Simulation summary

CoCp(CO)2 adsorbed on aminated monoclinic HfO2(001), with 3.8 bridging NH2 and 3.8 bridging OH per nm² (coverage 0.95 per nm², reacted: CoC7H7NO2 (with NH2 from the surface, on Hf)) was studied in RPBE-D3//r2SCAN+rVV10 (remark: not checked against measurements; the surface is metastable, as it has a lower form; other products may be lower), where its adsorption energy with surface reaction, referenced to the gas-phase molecule (exothermic negative) equals -0.22 eV.
Within r2SCAN+rVV10//rev-vdW-DF2, CH3CHOH/Rh(111) (methylcyclopentadienyl precoverage 1.9 nm⁻²) (1.57 nm² surface supercell) (remark: the same calculation in rev-vdW-DF2 missed its lab check on clean surfaces; the slab's lower magnetic state isn't used; the clean surface's cell may differ in width) is found to have a shift in adsorption energy vs. the clean surface (positive if weaker) of 0.17 eV.
Within DFT-HSE06, the (Al_Ge–H_i) defect complex in diamond-cubic germanium (Fd-3m, #227) (at the measured lattice, charge 0, Cs symmetry, local vibrational mode: the 3rd highest of 5) (remark: the cell may be too small) is found to have a harmonic wavenumber for a supercell of 64 lattice sites with single-k-point sampling of 414 cm^-1.
Within r2SCAN ΔSCF, the (C_Al–Cl_O) defect complex in sapphire (alumina) (charge 0, atom: C with 2 O at 1.39 to 1.41 Å, 1 Cl at 2.01 Å and 1 Al at 2.17 Å, part of the defect) (remark: such values missed their lab check; less sure, as charge may have moved towards the hole) is found to have a C 1s core-level binding energy shift relative to substitutional C on the Al site in charge state +1 of -4.05 eV and a final-state component of the C 1s CLS (vs. C_Al with q = +1) of -0.21 eV.
Within r2SCAN with semicore states, an In atom (bonded to 6 O at 2.15 to 2.25 Å) in amorphous In-Zn-O with In:Zn = 2:1 (defect-free, melt-quenched sample 7) (remark: such values missed their lab check, which had only other elements; a learned potential made the glass) is found to have a ¹¹⁵In nuclear quadrupole coupling constant (C_Q) of -111 MHz.
Within ωB97X-D3(BJ), the transition state of the gas-phase ligand exchange Cu(dmap)2 + BCl3 → Cu(dmap)Cl + BCl2OCH(CH2N(CH3)2)(CH3) (doublet path; dmap: 1-dimethylamino-2-propoxide) is found to have an absolute frequency of the imaginary mode of 78 cm^-1, a Hirshfeld group charge Q of the atoms originating from the first reactant of 0.38 e and a net spin population (α − β) on the first reactant moiety of 0.96.
Within LC-ωPBE-D3(BJ)/SMD//B3LYP-D4, the aqueous cleavage of the Si-H bond of Si(OH)-H on an edge of a ten-atom cage cut from silicon and capped with H, as on a (100) face (a cluster model of silicon) by HF2⁻ with NH4⁺ (3 additional explicit water molecules, 1 M preassociated etchant, direct pathway without adduct formation) (remark: this method missed its lab check) is found to have a ΔGRC relative to isolated reactants (T = 25 °C) of 22.4 kJ/mol, a Gibbs energy of the activated complex minus that of the isolated reactants at 25 °C (Si–F formation and Si–H rupture with 2-fold hydrogen transfer) of 95.3 kJ/mol and a ΔG(separated reactants → product complex) at 25 °C of -58.6 kJ/mol.
polar orthorhombic (Pca21) Hf0.5Zr0.5O2 with Ba on 3.12% of the cation sites and compensating vacancies on 1.56% of the O sites ((111) film at -1% biaxial strain, one quasi-random Zr16Hf15BaO63 cell, lowest unconstrained path found for polarization reversal in 32 formula units) was studied in DFT (LDA) (remark: not checked against measurements), where its ferroelectric switching barrier equals 38.5 meV per formula unit.
SiH3CH3* → SiH2CH3* + H* on the Ni-terminated (100) surface of δ-Ni2Si (b < a < c setting) with 7.6 CH3/nm² preadsorbed (1.05 nm² surface supercell) was studied in RPBE//rev-vdW-DF2 (remark: the layer rearranges into a higher form than its reference, and a lower one may exist; the search may have missed a lower arrangement of the layer; getting through the layer probably has a higher barrier), where its Ea,app (from the gas-phase reactant) equals 1.71 eV.
Within LAK ΔSCF on r2SCAN geometries, an O atom (neighbours Zn at 1.94 Å (which has 4 O), Zn at 1.96 Å (4 O), Zn at 1.97 Å (4 O), In at 2.36 Å (6 O)) in amorphous In-Ga-Zn-O (In:Ga:Zn = 1:3:6) (defect-free, melt-quenched sample 8) (remark: not checked against measurements; a learned potential made the glass) is found to have an O 1s core-level shift (CLS) from the mean O binding energy in the pristine film of -0.42 eV.
an M-phase (P21/c) HfO2 (-111) film with 6 layers of metal ions and vacuum on both sides (2 H2O per side, doping 2 Gd_Hf and 1 V_O per 44 Å² cell, dopants far from both faces in the middle layers) was studied in one-shot HSE06 on r2SCAN+rVV10 orbitals and geometries (remark: not checked against measurements), where its dopant solution energy (bixbyite Gd2O3 consumed, monoclinic HfO2 formed) equals 0.798 eV per Gd.
Within rev-vdW-DF2, atomic iodine on the silicon-terminated (112) face of tetragonal MoSi2 precovered with fluorine at 14.5 atoms/nm² (1.24 nm² surface supercell) (remark: the surface itself rearranges; the layer rearranges into a higher form than its reference, and a lower one may exist; the layer has a lower arrangement that the search missed; may include a further rebuilding of the surface) is found to have a net atoms-in-molecules (AIM) charge of the adsorbate of -0.29 e, a ΔΦ (after minus before adsorption) of -0.49 eV and a maximum harmonic vibrational wavenumber of the adsorbate of 144 cm^-1.
Within HSE06-D3(BJ)//r2SCAN+rVV10, the etch step (*Si)3Si(OH) + HF(g) + HF(g) → (*Si)3SiF + HF(g) + H2O(g) (HF replacing OH, with a second HF as the proton's relay) on (111)-oriented Si with 100% of its top-layer atoms carrying one OH apiece (1.15 nm² supercell) (remark: not checked against measurements) is found to have a total binding energy of the two coadsorbed reactants relative to the free molecules and surface (negative if bound) of -1.53 eV, a reaction energy ΔEr (free reactants → free products) of -0.27 eV, an E(adsorbed products) − E(separated reactants) of -1.56 eV and a total desorption energy of the two gaseous products of 1.30 eV.
An In atom (bonded to 6 O; 3.07 Å from the defect) at an O vacancy holding two H (charge +2; as one H on metal and a hydroxyl; the missing O was bonded to 3 Ga; nearest metals Ga at 1.8 Å, Ga at 2.3 Å, Ga at 2.7 Å, Ga at 3.0 Å and Ga at 3.0 Å) in amorphous In-Ga-O with In:Ga = 1:2 was studied in HSE06 on r2SCAN geometries (remark: such values missed their lab check, which had only other elements; a learned potential made the glass), where its ¹¹⁵In nuclear quadrupole coupling constant (C_Q) equals 335 MHz.
Within LC-ωPBE-D3(BJ)/SMD//B3LYP-D4, the rupture of the Ge–N bond of GeF3-NHGe(OH)3 (a molecular model of the oxidised surface of germanium nitride) by the HF2⁻ anion in water (microsolvated by 3 extra waters, 1 mol/L etchant, associative route) (remark: this method missed its lab check; the change with temperature is unreliable) is found to have a log10 of the Eyring rate constant per bond (s⁻¹) at 80 °C and 1 M etchant of 5.4.
Palladium diffusion by exchange with a vacancy in titanium monosilicide (Pnma, #62) (Ti-site substitution plus Ti vacancy, b < c < a cell convention) was studied in PBEsol on r2SCAN geometries (remark: not checked against measurements), where its binding energy of the solute–vacancy pair (positive values mean binding) equals 0.41 eV.
Al on Pb's site in PbZrO3 (Pbam) (on the 4h site with 8 O neighbours at a mean 2.73 Å) was studied in DFT-HSE06 (remark: the host's gap is unsure; not checked against measurements), where its ε(+1/−1) − Ev equals 3.27 eV and its Ec − ε(+1/−1) equals 0.65 eV.
Within binary-encounter-Bethe (BEB) theory on G0W0 levels//ωB97X-D3(BJ), gaseous GeH3(OiPr) (name: isopropoxygermane) (remark: not checked against measurements) is found to have a total electron-impact ionization cross section at 12 eV of 0.255 Å², a total electron-impact ionization cross section at 15 eV of 1.70 Å², a total electron-impact ionization cross section at 20 eV of 5.14 Å², a total electron-impact ionization cross section at 30 eV of 10.2 Å², a total electron-impact ionization cross section at 50 eV of 14.2 Å² and a total electron-impact ionization cross section at 70 eV of 15.0 Å².
An In atom (bonded to 6 O at 2.05 to 2.40 Å) in amorphous In-Ga-Zn-O (In:Ga:Zn = 3:1:1) (defect-free, melt-quenched sample 6) was studied in LAK on r2SCAN geometries (remark: such values missed their lab check, which had only other elements; a learned potential made the glass), where its ¹¹⁵In nuclear quadrupole coupling constant (C_Q) equals -205 MHz.
the third intermediate in the aqueous cleavage of the Si-Si bond of SiH2-SiH2 in the ring SiH2(SiH2)5 (a cluster model of amorphous silicon) by F⁻ (3 further explicit waters, etchant at 1 mol/L, associative path; at this point: with the bond broken and a new group on the center) was studied in ωB97M-V/SMD//B3LYP-D4, where its IAO atomic charge at the Si centre equals 0.91 e and its IAO atomic charge on the departing Si atom equals -0.35 e.
Within r2SCAN + harmonic transition-state theory, interstitial sulfur (S_i) diffusion in purple plague (Fm-3m, #225) (in its equilibrium configuration S kicks out a host Au atom and occupies its site) (remark: not checked against measurements; the lowest interstitial has a host atom off its site, which may take a high barrier to reach; in the undisturbed crystal it would dissolve less, bind to vacancies more strongly and perhaps move faster; most of the impurity would be trapped at vacancies, so a measured diffusivity would be lower) is found to have a log10 of the diffusion coefficient in m²/s at 100 °C of -16.9, a log10 of the diffusion coefficient in m²/s at 400 °C of -12.0, a log10 of the diffusion coefficient in m²/s at 800 °C of -9.7, an apparent activation energy of the diffusion coefficient at 400 °C of 0.82 eV and a log₁₀[D₀/(m² s⁻¹)] at 400 °C of -5.8.
a free-standing (001) film of 6 cation layers cut from monoclinic (P21/c) Hf0.5Zr0.5O2 (Hf and Zr in alternate planes, 2×1 cell, bare, doped with 1 N for O and 1 F for O per 53 Å² cell, dopants in the middle layers) was studied in r2SCAN+rVV10 (remark: not checked against measurements), where its ⟨CN⟩(F–cation) equals 3, its average bond length around fluorine equals 2.230 angstrom, its average q_Bader(F) equals -0.80 e, its ⟨CN⟩(N–cation) equals 4, its average bond length around nitrogen equals 2.140 angstrom and its average q_Bader(N) equals -1.68 e.
Within LAK with a full core hole on r2SCAN geometries, an O atom (neighbours Ga at 1.81 Å (which has 4 O), Zn at 1.95 Å (4 O), In at 2.04 Å (5 O)) in amorphous In-Ga-Zn oxide (In:Ga:Zn = 2:1:1) (defect-free, quenched sample 5, 1 eV broadening, energy scale calibrated to ZnO's measured peak) (remark: such values missed their lab check; a learned potential made the glass) is found to have an O K-edge onset energy (σ = 0.25 Mb) of 531.54 eV, a center of gravity of the O K-edge absorption from 528 to 548 eV of 538.74 eV, a position of the 1st of 4 absorption peaks at the O K edge of 534.1 eV, an O K-edge absorption peak energy (2nd of 4 peaks) of 536.0 eV, an O K-edge XAS peak energy E_peak (3rd of 4) of 539.0 eV and an O K-edge XAS peak position (4th of 4 peaks) of 542.4 eV.
Ru-for-Cu substitution at the (211) twin boundary in θ-CuAl2 (solute coverage of 2.71 nm⁻²) was studied in PBEsol + Landauer transport (remark: the same calculation in r2SCAN missed its lab check on pure metals' clean boundaries; may include another fault beside the boundary; may not be converged), where its ΔγGB (specific resistance change from the clean GB) equals 0.193 fΩ m², its specific resistance (resistance × area) equals 1.06 fΩ m², its average electron reflection coefficient equals 51.1 % and its Landauer conductance per unit cross-sectional area equals 0.4825 ×10¹⁵ S/m².
The reaction B-C + HBr → B-Br + H-C of one molecule with one B-C bond in amorphous SiBCN containing 8 atomic percent hydrogen (modeled as Si28B24N54C8H10) (at one 1.61 Å bond picked for a low transition state and for a low product, with the attacked B bonded to 2 N and 1 C, and the leaving C to 4 B at angles of 109°, 111° and 118° to the bond) was studied in transition-state theory on r2SCAN+rVV10 (remark: not checked against measurements; the glass is a bond-switching model; no tunnelling or back reaction), where its decadic logarithm of the kinetic prefactor in s⁻¹ with the zero-point vibrational term at 25 °C equals 13.3, its decadic logarithm of the kinetic prefactor in s⁻¹ with the zero-point vibrational term at 400 °C equals 12.9 and its decadic logarithm of the kinetic prefactor in s⁻¹ with the zero-point vibrational term at 900 °C equals 12.8.
Within rev-vdW-DF2, SiF2N(CH3)2* dissociation into N(CH3)2* + SiF2* on the silicon-terminated (210) surface of HfSi (b < c < a setting) is found to have a r(N···Si) of the scissile bond in the transition structure of 3.35 angstrom, an absolute value of the transition-state imaginary frequency, frozen slab of 26 cm^-1, a net Bader charge of the adsorbate at the transition state of -0.92 e and a zero-point energy correction to the forward activation energy of -0.06 eV.
An I atom (bonded to Ti, and to Si of the surface) of intact adsorbed TiI4 on Si-terminated bare CoSi2(111) surface (outermost trilayer Si-Co-Si) (at a coverage of 0.91/nm²) was studied in PBEsol ΔSCF on r2SCAN+rVV10 geometries (remark: not checked against measurements; partly dissociated, with a bond stretched by over 18%; at best metastable, as a reacted form is lower), where its core-level I 3d5/2 binding-energy shift (relative to I bonded to Ti in gaseous titanium tetraiodide, after adding the adsorbate-free surface's work function) equals -1.51 eV.
Within DFT-r2SCAN, rutile GeO2 (P42/mnm) with Cl on 1.04% of the O sites (7.5×10²⁰ cm⁻³) (periodic array of neutral dopants, at the undoped r2SCAN lattice, no spin-orbit coupling) (remark: not checked against measurements) is found to have a change in VBM energy due to doping, with the host atom cores as reference of -0.015 eV, a spectral weight PKm(k) of the valence band edge state of 98 %, a Cl character at the top of the valence band of 0.7 %, a ΔEC on doping (host-core aligned) of -0.022 eV, an unfolded spectral weight of the conduction band minimum of 99 % and a chlorine character of the conduction band edge of 0.7 %.
Within binary-encounter-Bethe (BEB) theory on G0W0 levels//ωB97X-D3(BJ), gaseous Rh(EtCp)(CO) (name: carbonyl(ethylcyclopentadienyl)rhodium) (remark: not checked against measurements; a ground state's spin is unsure) is found to have a k_ion (Maxwellian electrons, kBT = 2 eV) of 1.8e-15 m³/s, a k_ion (Maxwellian electrons, kBT = 3 eV) of 9.7e-15 m³/s, a k_ion (Maxwellian electrons, kBT = 5 eV) of 4.8e-14 m³/s and a k_ion (Maxwellian electrons, kBT = 10 eV) of 2.1e-13 m³/s.
the gas-phase ligand exchange Co(tmeda)Cl2 + SiH3N(CH3)2 → Co(N(CH3)2)(tmeda)Cl + SiH3Cl (tmeda: tetramethylethylenediamine) was studied in ωB97M-V//ωB97X-D3(BJ) (remark: not checked against measurements), where its ΔrH(298 K) equals 94.0 kJ/mol, its ΔG_rxn (100 °C, 1 bar) equals 99.6 kJ/mol, its ΔG_rxn (200 °C, 1 bar) equals 101.4 kJ/mol, its ΔG_rxn (300 °C, 1 bar) equals 103.3 kJ/mol and its ΔG_rxn (400 °C, 1 bar) equals 105.1 kJ/mol.
Within DFT-HSE06, the (Si_Al–V_N) defect complex in wurtzite aluminum nitride (P6_3mc, #186) (charge +1, spin 1/2, about Cs symmetry, nucleus: Al with 3 N at 1.88 to 1.90 Å, 3.19 Å from the atom with the most spin, mean of 2 alike) is found to have a quadrupole coupling constant CQ(²⁷Al) of 10.5 MHz, an asymmetry of the EFG tensor of 0.46, a spin-up minus spin-down electron count in the atom's Voronoi cell of 0.113 electrons, a Ns↑ − Ns↓ in the atom's PAW sphere of 0.009 electrons, a p-projected spin magnetization within the atom's PAW sphere of 0.016 electrons and a d contribution to the site's PAW-sphere spin magnetisation of 0.008 electrons.
the reaction IrCp(CO)2* → Ir(cyclo[CCHCHCHCH])(CO)2* + H* on Ir(111) precovered with 5.0 O per nm² (1.61 nm² surface supercell) was studied in harmonic transition-state theory on optB88-vdW//rev-vdW-DF2 (remark: the same calculation in rev-vdW-DF2 missed its lab check on clean surfaces' barriers; may be too fast, as any rise to the separated fragments isn't counted), where its log10 of the reactive sticking probability at 300 °C, assuming no blocking by the layer equals 0.0.